Ge1 Mn2 Pt1 (space group P4/mmm, #123), -2.4% uniaxial strain along [100]
functional: WC
density of states within about 0.2 eV of the Fermi level: 0.800 states/eV per atom
mean Fermi velocity: 2.539 10⁵ m/s
spin polarisation near the Fermi level: -48.86 %
largest spin moment on one atom: 3.152 μB

Pt1 Ru2 Ta1 (space group I-4m2, #119)
functional: PBEsol
density of states within about 0.2 eV of the Fermi level: 0.657 states/eV per atom
mean Fermi velocity: 3.964 10⁵ m/s
shear modulus (Hill average): 172.5 GPa
Young's modulus (Hill average): 435.7 GPa
elastic constant C11: 450.8 GPa
elastic constant C12: 252.6 GPa

Au2 Cu1 Mo1 (space group P4mm, #99)
functional: MS2
density of states within about 0.2 eV of the Fermi level: 0.533 states/eV per atom

Cu1 Nb5 (space group Cmmm, #65)
functional: rev-vdW-DF2
density of states within about 0.2 eV of the Fermi level: 1.086 states/eV per atom

BeZnPbSiAs4 (space group I-4)
functional: LDA
density of states within about 0.2 eV of the Fermi level: 0.034 states/eV per atom

Ga2 Lu1 Pd2 (space group I4/mmm, #139), on the lattice of LuPd2Si2
functional: MS2
density of states within about 0.2 eV of the Fermi level: 0.569 states/eV per atom

Lu4 N2 S1 Sn1 (space group P-6m2, #187), on the lattice of Sc4SnN2S
functional: vdW-DF2
density of states within about 0.2 eV of the Fermi level: 0.267 states/eV per atom

Hf2 S3 Te3 Zr1 (space group P3m1, #156)
functional: rVV10
density of states within about 0.2 eV of the Fermi level: 0.294 states/eV per atom
shear modulus (Hill average): 19.72 GPa
Young's modulus (Hill average): 49.23 GPa
elastic constant C11: 90.57 GPa
elastic constant C12: 19.62 GPa
elastic constant C13: 13.41 GPa